With r2SCAN ΔSCF on r2SCAN+rVV10 geometries, we obtain for an F atom (in F5Mo; bonded to Mo, and to 2 La of the surface; F-Mo 2.07 Å, F-surface La 2.70 to 2.71 Å) of reacted MoF6 (split into F5MoO (with O from the slab, on La) and F (on La)) on bare hexagonal La2O3(0001) (coverage 0.83 per nm²) (remark: not checked against measurements; other products may be lower; a little less sure, as it converged slowly) a F 1s XPS chemical shift referenced to the F atom bonded to Mo in the free MoF₆ molecule of -3.47 eV and a F 1s core-level shift minus its initial-state part, relative to F bonded to Mo in gas-phase MoF₆ of -1.02 eV.
With PBEsol ΔSCF on r2SCAN+rVV10 geometries, we obtain for an F atom (in F4S, which has no bond to the surface; bonded to S; one of 2 alike) of reacted SF6 (split into F4S (with no bond to the surface) and 2 × F (on Si)) on dimerized Si(100) (2×1) fully covered by NH₂/H pairs, one per dimer, with the NH₂ groups in line along one side of the row (coverage = 0.85/nm2) (remark: not checked against measurements; other products may be lower; less sure, as electrons probably drifted into a level that the hole pulls down) a F 1s XPS chemical shift referenced to the F atom bonded to S in the free SF₆ molecule of -2.57 eV.
With r2SCAN ΔSCF on r2SCAN+rVV10 geometries, we obtain for an F atom (bonded to Hf of the surface) of reacted SF4 (split into F3S (with no bond to the surface) and F (on Hf)) on fluorinated m-HfO₂(1̄11) at a coverage of 18.3 F atoms nm⁻² (coverage = 0.76/nm2) (remark: not checked against measurements; the surface is metastable, as it has a lower form; other products may be lower) a F 1s BE shift from the 4-atom average of F bonded to S in gas-phase SF₄ of -2.45 eV, an initial-state part of the F 1s BE shift, referenced to F bonded to S in gaseous SF₄, mean over 4 such atoms of -0.52 eV and a final-state relaxation contribution to the F 1s core-level binding-energy shift vs. gaseous SF₄ (F bonded to S, mean over 4 such atoms) of -1.93 eV.
With r2SCAN ΔSCF on r2SCAN+rVV10 geometries, we obtain for an F atom (bonded to Ta; F-Ta 1.84 Å) of intact adsorbed TaF5 on hydroxylated α-cristobalite SiO₂(101) (single silanols, 4.9 OH/nm²) (coverage = 0.61/nm2) (remark: not checked against measurements) a F 1s BE shift from the 5-atom average of F bonded to Ta in gas-phase TaF₅ of -0.79 eV, an initial-state part of the F 1s BE shift, referenced to F bonded to Ta in gaseous TaF₅, mean over 5 such atoms of -0.08 eV and a final-state relaxation contribution to the F 1s core-level binding-energy shift vs. gaseous TaF₅ (F bonded to Ta, mean over 5 such atoms) of -0.71 eV.